{"compound": "wurtzite gallium(III) nitride", "system": "point defect Cr_{Ga}, neutral charge state, spin magnetic moment 3 μB", "method": "DFT-PBEsol", "remark": "from a small supercell, whose images affect the defect strongly", "nearest-neighbor Cr–N distance [Å]": 1.93, "interatomic distance r_Cr–N (2nd nearest N) [Å]": 1.94, "interatomic distance r(Cr–N) to the 3rd closest N atom [Å]": 1.95, "d(Cr–N) for the 4th nearest N atom [Å]": 1.96}
{"compound": "amorphous Al2O3 on (-201) β-Ga2O3", "system": "O atom (bonded to 2 Al at 1.76 Å and 1 Ga at 2.27 Å; 2.1 Å from the defect's centre; 0.9 Å into the amorphous Al2O3 from the interface) at an O vacancy (charge +2; 1.0 Å into the amorphous Al2O3 from the interface) in a stack", "method": "HSE06 ΔSCF", "remark": "atoms' shifts narrowly missed their lab check; one small model of the interface; the glass has partly ordered; includes this model's interface dipole", "shift in O 1s binding energy relative to the average O 1s line in pristine β-Ga2O3 [eV]": 0.61}
{"compound": "reaction Ru(C2H5)Cp(CO)2* → Ru(C2H5)(CO)2* + (Cp)* on Ru(10-15) precovered with 11.8 H per nm²", "system": "lateral cell area: 1.69 nm²", "method": "optB88-vdW//rev-vdW-DF2", "remark": "the same calculation in rev-vdW-DF2 missed its lab check on clean surfaces' barriers; the barrier may be too high, as the path starts above the reactants' lowest state; DFT didn't follow the whole path", "Ea from the adsorbed reactant [eV]": 1.08, "transition-state energy relative to the gas-phase reactant [eV]": -0.82}
{"compound": "(0001)-oriented wurtzite-phase ZnO, surface-hydroxylated to 5.6 bridging OH groups/nm²", "system": "N atom (in NH2; bonded to 2 H, and to 2 Zn of the surface) of the adsorbed product of the step OH* + NH3 → NH2* + H2O, θ = 0.92 nm⁻²", "method": "r²SCAN+rVV10", "remark": "the slab has an unscreened polarization field; the product may have lower forms", "bonded N–H distance [Å]": 1.02, "minimum adsorbate–substrate bond length d(N–Zn) [Å]": 2.03, "maximum bond length r_max(N–Zn_surf) [Å]": 2.08, "perpendicular height above the outermost heavy atom of the adsorbate-free substrate [Å]": 0.3}
{"compound": "gaseous TeCl(NHtBu)⁺", "system": "doublet, cation of: (tert-butylamido)chlorotellurium", "method": "ωB97X-D3(BJ)", "remark": "the ion is at best metastable", "q_Hirshfeld(Te) [e]": 0.65, "q_Hirshfeld(Cl) [e]": 0.01, "Hirshfeld population charge on the tert-butylamido ligand [e]": 0.34, "Hirshfeld atomic spin population of tellurium": 0.54, "Hirshfeld atomic spin population of chlorine": 0.05, "NHtBu Hirshfeld spin population": 0.41}
{"compound": "gas-phase formation of Pt(CH3)2(CO)2 and Al(CH3)2Cl from Pt(CH3)Cl(CO)2 and Al(CH3)3 via ligand exchange", "method": "ωB97M-V//ωB97X-D3(BJ)", "remark": "not checked against measurements", "singlet TS enthalpy relative to isolated reactants (T = 298 K) [kJ/mol]": -22.8}
{"compound": "Si–Si bond oxidation in SiH2(SiH3)-SiH3 (Si cluster model) by aqueous HO2⁻", "system": "extra explicit H2O: 6, etchant: 1 mol/L, reaction type: multistep oxidation", "method": "PBE0-D3(BJ)/SMD//B3LYP-D4", "remark": "this method missed its lab check", "complexation free energy at 25 °C (reactant complex minus separated reactants) [kJ/mol]": 38.1, "ΔG_TS1 relative to the sum of the isolated reactants (Si–O bond making, T = 25 °C) [kJ/mol]": 40.7, "G(intermediate) − G(separated reactants) with the bond still intact at 25 °C [kJ/mol]": 29.4, "free energy of the second transition state (formation of the Si-O bond with cleavage of the Si-Si and O-O bonds) with respect to the isolated reactants at 25 °C [kJ/mol]": 53.6, "ΔGPC relative to isolated reactants (T = 25 °C) [kJ/mol]": -468.6}
{"compound": "surface-hydroxylated α-Al2O3(0001) with bridge-bonded OH at an areal density of 15.3 nm⁻²", "system": "band of the symmetric Ru-C stretch of C bonded to O and Ru (mixed with the symmetric Ru-C stretch of C bonded to three C and Ru; skeletal bend at C bonded to three C and Ru; one mode per cell) at the reacting site after the step Ru(dmbd)(CO)3 → Ru(dmbd)(CO)2* + CO (dmbd = 2,3-dimethylbutadiene), A_cell = 1.4 nm²", "method": "DFT-PBEsol", "remark": "not checked against measurements; the product may have lower forms", "IR intensity per cell with the field normal to the surface [km/mol]": 0.8}